a-In–Ga–Zn–O with cation ratio In:Ga:Zn = 2:2:1, Ga atom (bonded to 5 O; 3.04 Å from the defect) at interstitial H (charge +1; as a hydroxyl; nearest metals Zn at 2.3 Å, Zn at 2.5 Å, In at 2.7 Å, Ga at 2.9 Å and Ga at 3.0 Å)
functional: HSE06 on r2SCAN geometries
remark: such values missed their lab check; a learned potential made the glass; includes a lasting rearrangement of the glass
⁷¹Ga NMR quadrupolar coupling parameter C_Q: -10.7 MHz

an isolated pair of neutral Ca and Ag atoms, lowest electronic state found, spin-unrestricted
functional: scalar-relativistic r2SCAN
⟨S²⟩(R = 2 Å): 0.76
⟨S²⟩(R = 2.2 Å): 0.76
⟨S²⟩(R = 2.4 Å): 0.76

a-In–Ga–Zn–O with cation ratio In:Ga:Zn = 1:1:4, In atom (neighbours O at 2.08, 2.11, 2.12, 2.14 and 2.18 Å; nearest metal Zn at 3.01 Å; 4.72 Å from the defect) at an O vacancy (charge +1; the missing O was bonded to 4 Zn; nearest metals Zn at 1.9 Å, Zn at 1.9 Å, Zn at 2.7 Å, Zn at 2.7 Å and Zn at 3.4 Å)
functional: r²SCAN
remark: a learned potential made the glass; it may ionize in a larger cell; this form is never the stable one in HSE06
spin-up minus spin-down s-electron count in the atomic PAW sphere: 0.002 electrons
spin-up minus spin-down p occupancy of the atom's PAW sphere: 0.000 electrons
d-orbital spin population in the atom's PAW sphere: 0.001 electrons

bare W(110) surface, reaction BCl3 → BCl2* + Cl* (dissociative adsorption), 1.13 nm² supercell
functional: RPBE//r2SCAN+rVV10
remark: not checked against measurements
energy of adsorption before reaction, with negative values for bound states: -0.85 eV
energy change on going from the separated reactants to the product: -1.60 eV
product energy referenced to the separated reactants, at the energetically preferred site found: -1.64 eV

clean (10-10) surface of AlN, S atom (in C2H5S; bonded to C, and to 2 Al of the surface) of reacted EtSH (split into C2H5S (on Al) and H (on N)), coverage 1.08 × 10¹⁴ cm⁻²
functional: PBEsol ΔSCF on r2SCAN+rVV10 geometries
remark: its lab check passed, but had no case like this; other products may be lower
BE(S 2p3/2) relative to E_vac of the surface prior to adsorption (single-line experimental calibration): 167.11 eV

CH* decomposition to C* and H* over iodine-covered Rh(111) (6.0 I adatoms per nm²), supercell area of 1.01 nm²
functional: RPBE//rev-vdW-DF2
forward barrier Ea,fwd, referenced to the adsorbed reactant: 1.44 eV
Ea of the reverse step, with the products adsorbed apart as the reference: 0.67 eV
change in transition-state energy from the clean surface, with both energies relative to the gas: 0.93 eV

3C-SiC (space group F-43m), Mo on C's site, charge +2, Mo relaxed off the site, no free-carrier scattering, 1e20 defects/cm³
functional: PBEsol (partly with r2SCAN force constants) + T-matrix and Boltzmann transport
remark: the same calculation in r2SCAN missed its lab check on dopants that give free carriers; the defect's scattering is probably a little low; may not be converged in the phonon mesh; from a small supercell, whose images affect the defect strongly
lattice thermal conductivity (LTC) at T = 200 K: 190 W/m-K
lattice thermal conductivity (LTC) at T = 400 K: 119 W/m-K
lattice thermal conductivity (LTC) at T = 600 K: 89.5 W/m-K

gaseous methoxytrimethylsilane (SiMe3(OMe)), O atom (bonded to C and Si), gas phase, single molecule
functional: r2SCAN+rVV10
internuclear distance of the oxygen-carbon bond: 1.41 Å
internuclear distance of the oxygen-silicon bond: 1.65 Å

gaseous RhCp(CO)(SMe2)⁻, doublet, anion of: carbonyl(cyclopentadienyl)(dimethyl sulfide)rhodium
functional: ωB97X-D3(BJ)
Hirshfeld charge q(Rh): 0.06 e
total Hirshfeld charge of the cyclopentadienyl group: -0.66 e
net Hirshfeld charge on coordinated CO: -0.40 e
Hirshfeld charge on the dimethyl sulfide ligand: 0.01 e
net Hirshfeld spin population at the Rh site: 0.69
cyclopentadienyl ligand spin population from Hirshfeld analysis: 0.15

low quartz (SiO₂), F interstitial defect neighboring a H interstitial defect, charge 0, C1 symmetry, local vibrational mode: the highest of 3, mainly a stretch of O-H
functional: r²SCAN
1D anharmonic fundamental frequency along this mode: 3488 cm^-1
anharmonic v = 0 → 2 transition wavenumber: 6783 cm^-1
ν_anh(0→1) with D replacing H: 2577 cm^-1
anharmonic isotopic frequency ratio ν_H/νD: 1.353
percentage change in wavenumber from harmonic to anharmonic: -5.0 %

gaseous Zr(SiH3)(OMe)3⁺, doublet, cation of: trimethoxo(silyl)zirconium
functional: ωB97X-D3(BJ)
zirconium–silicon distance: 3.020 Å
r(Zr-O) (center to ligand): 1.886 Å
θ_O-Zr-O: 116 deg
smallest angle subtended at zirconium by its oxygen and silicon neighbours: 101 deg
θ_max(O–Zr–Si): 104 deg

polar orthorhombic Hf₀.₅Zr₀.₅O₂ (space group 29) with cation-site Gd at 6.25% and compensating O vacancies on 1.56% of the O sublattice, (001) film, +1% biaxial strain, Hf₁₅Zr₁₅Gd₂O₆₃ SQS cell, homogeneous polarization switching via Pbcm with O crossing the cation planes
functional: r²SCAN
remark: the same calculation in r2SCAN+rVV10 missed its lab check; real films switch at far lower fields
intrinsic Ec from the steepest slope of the path (forward): 17.5 MV/cm
intrinsic coercive field for backward switching, from the steepest slope of the energy path: 17.0 MV/cm

reaction in which OH⁻, accompanied by N(CH₃)₄⁺, splits the Si–N bond of the silicon nitride model fragment Si(OH)₃-NHSiH₃ in an aqueous medium, associative mechanism, not the lowest pathway located, 3 additional explicit waters, preformed etchant complex at 1 mol/L
functional: LC-ωPBE-D3(BJ)/SMD//B3LYP-D4
remark: this method missed its lab check; ωB97M-V's Si-N barriers are far below those from measured etch rates
ΔG‡(25 °C, largest rise from reactants or any earlier minimum): 65.7 kJ/mol

hexagonal BN, Cu substitutional on B, atoms exchanged with reservoirs of the pure elements
functional: HSE
remark: not checked against measurements
formation energy (EF = Eg/2): 7.88 eV
defect charge state q (EF at midgap): 0.00 e
charge-state +1 formation energy (EF at the VB maximum): 7.73 eV
charge-state 0 formation energy (EF at the VB maximum): 7.88 eV
charge-state -1 formation energy (EF at the VB maximum): 10.68 eV
charge-state -2 formation energy (EF at the VB maximum): 15.17 eV

ZnO (P63mc) with Nb on 2.78% of the Zn sites (1.2×10²¹ cm⁻³), periodic array of neutral dopants, at the undoped r2SCAN lattice, site symmetry m, no spin-orbit coupling
functional: TASK on r2SCAN geometries
remark: the same calculation in HSE06 missed its lab check; another form is close in energy, and other methods may prefer it
Fermi level relative to the valence band maximum: 3.182 eV
upward shift of the absorption onset energy: 1.250 eV

interstitial H in amorphous In-Ga-Zn-O with an In:Ga:Zn atomic ratio of 3:1:1, q = -1, H attached to an O that binds In at 2.14 Å and 2.17 Å, with the second-nearest O 2.37 Å from H
functional: r²SCAN
remark: a learned potential made the glass; this method's wavenumbers just missed their lab check
ν_O-H (harmonic): 3697 cm^-1
length of the O–H bond: 0.968 Å
QTAIM charge of H: 0.58 e

WC (space group P-6m2), free-standing 2.98 nm thick (0001) film, 21 atomic layers, both faces W-terminated, 300 K, current along [1-100]
functional: PBEsol on rescaled r2SCAN geometries
remark: not checked against measurements
ballistic conductance normalised to width: 13.1 G₀/nm
ballistic Landauer conductance per cross-sectional area G/A: 0.341 ×10¹⁵ S/m²
specific ballistic conductance (G/A) divided by its bulk value: 1.13
conductivity relative to bulk at the same constant relaxation time: 1.10

N₂H₄ on Mo(110) with preadsorbed ethylbenzene (1.1 molecules/nm²), 1.75 nm² cell, PhEt: ethylbenzene
functional: optB88-vdW//rev-vdW-DF2
remark: the same calculation in rev-vdW-DF2 missed its lab check on clean surfaces; the clean surface's cell may differ in width
ΔΔE_ads vs. clean surface (positive = weaker binding): 0.18 eV

Al3Zr (space group Pm-3m), interstitial Al
functional: RPBE + defect scattering theory
remark: not checked against measurements; another form may be the real one
residual resistivity per atomic percent in the dilute limit: 12.8 μΩ cm per at.%

perovskite SrTiO3 with 1 Zn for Ti and 1 O vacancy in 8 formula units, lowest arrangement found, stress-free, space group Pm, pseudocubic axes a ≤ b ≤ c, single domain at 0 K and fixed strain
functional: LDA
remark: the same calculation in r2SCAN+rVV10 missed its lab check; functionals disagree over twofold along one direction; the cell is polar, so this may be a frozen ferroelectric's response; omits the quantum motion that keeps real SrTiO3 non-polar
smallest principal value of the zero-frequency dielectric tensor: 133
intermediate principal static relative permittivity: 146
largest principal static dielectric constant: 179

formation of [Si(C₃H₂O₄)(OH)₄]²⁻ and H⁺ from [Si(C₃H₂O₄)(OH)₃]⁻ and H₂O in water, ligand, in any protonation state: malonate
functional: PBE0-D3(BJ)/SMD//B3LYP-D4 with no outer waters and a literature proton hydration energy
remark: the same calculation in ωB97M-V/SMD missed its lab check; the method's mean absolute error on like measurements is 4.1 log units
−log₁₀ Ka (T = 25 °C): 10.4

isolated neutral He–B atom pair, ΔE = E_pair − ΣE_atom, lowest electronic state identified
functional: scalar-relativistic CCSD(T)
remark: not checked against measurements
interatomic potential energy U(r) at r = 0.6 Å: 24.23 eV
interatomic potential energy U(r) at r = 0.7 Å: 14.15 eV
interatomic potential energy U(r) at r = 0.8 Å: 8.649 eV
interatomic potential energy U(r) at r = 0.9 Å: 5.632 eV
interatomic potential energy U(r) at r = 1 Å: 3.938 eV
interatomic potential energy U(r) at r = 1.1 Å: 2.929 eV

the first intermediate in the aqueous cleavage of the Si-N bond of Si(OSi(OH)3)(OH)2-NHSiH3 (a cluster model of nitride with silica on it) by HF2⁻, 3 further explicit waters, etchant at 1 mol/L, associative path; at this point: adduct
functional: B3LYP-D4/C-PCM
Si–N(leaving group) distance: 1.744 Å
d(Si–F) of the new bond: 1.806 Å
bond angle between the newly attached and departing groups: 87 deg

Mo (bcc)/NiAl (CsCl prototype) junction with both layers (110)-oriented, layers listed bottom to top, 15:9 commensurate supercell, up to 1.3% strain, close-packed directions misaligned by 23° between successive crystals
functional: PBEsol + Landauer transport
remark: the same calculation in r2SCAN missed its lab check on sharp joins of pure metals; an idealized interface
ASR (area-specific resistance): 1.32 fΩ m²
average probability that an electron coming from the lower Mo is reflected: 62.7 %
R̄ (incident from the upper NiAl): 56.1 %
Landauer conductance divided by cross-sectional area: 0.4494 ×10¹⁵ S/m²

cell of 16 MgO formula units in the NaCl structure with 1 Be substituting for Mg, -2% biaxial strain in the (001) film plane, Cm symmetry, axes of the pseudocubic cell with a ≤ b
functional: r2SCAN+rVV10
remark: not checked against measurements; includes local shifts around the defects
average a-axis polar displacement of magnesium atoms: 0.012 Å
polar displacement parallel to b averaged over magnesium sites: 0.012 Å
average c-axis polar displacement of magnesium atoms: 0.020 Å
polarization estimated from nominal ionic charges: 10.1 μC/cm²

SiH₂N(CH₃)₂ on Co/Si-terminated CoSi(100)
functional: optB88-vdW//rev-vdW-DF2
remark: the same calculation in rev-vdW-DF2 missed its lab check
ΔE_form (ref. CH₄(g), NH₃(g), SiH₄(g), H₂(g)): -0.32 eV

otherwise hydrogen-terminated Si(001)-2×1 surface, reaction SnCl2(g) → SnCl2* (addition to dangling bonds; the Sn atom bridges the two sites) at the two atoms of one dimer (bare Si and bare Si), cell area 2.36 nm²
functional: r2SCAN+rVV10
zero-point correction to the reaction energy (from the separated reactants to the product): 0.03 eV

L12 Ga₃Sc
functional: RPBE + Boltzmann transport
remark: the same calculation in r2SCAN missed its lab check
electron mean free path λ at 295 K, from the ρλ product and the phonon-limited resistivity: 6.46 nm
electronic mean free path at 295 K, weighted by contribution to the current: 7.22 nm

the gas-phase reaction ZnCl(NMe2) → ZnCl + NMe2
functional: a collision-limit estimate on CCSD(T)//PBE0-D3(BJ)
remark: not checked against measurements
log10(k∞,max/s⁻¹) at 200 °C: -14.3
log10(k∞,max/s⁻¹) at 300 °C: -8.6
log10(k∞,max/s⁻¹) at 400 °C: -4.5

Mn substituting for Al at the Σ3 (111)[1-10] symmetric tilt grain boundary in CsCl-type NiAl, 3.52 solute atoms per nm²
functional: PBEsol + Landauer transport
remark: the same calculation in r2SCAN missed its lab check on pure metals' clean boundaries; what a magnetic solute adds depends strongly on the functional; may not be converged
RA_↑: 1.46 fΩ m²
spin-down specific resistance: 2.71 fΩ m²

IrO₂ (space group P4₂/mnm)
functional: PBEsol on rescaled r2SCAN geometries
ΔHf: -0.85 eV atom⁻¹
experiment: formation enthalpy = -241.5 kJ/mol (298 K)

isolated neutral Li–Co atom pair, ΔE = E_pair − ΣE_atom, lowest electronic state identified
functional: scalar-relativistic PBE0
remark: not checked against measurements
interatomic potential energy U(r) at r = 1.3 Å: 3.419 eV
interatomic potential energy U(r) at r = 1.4 Å: 2.182 eV
interatomic potential energy U(r) at r = 1.5 Å: 1.247 eV
interatomic potential energy U(r) at r = 1.6 Å: 0.524 eV
interatomic potential energy U(r) at r = 1.8 Å: -0.449 eV
interatomic potential energy U(r) at r = 2 Å: -0.964 eV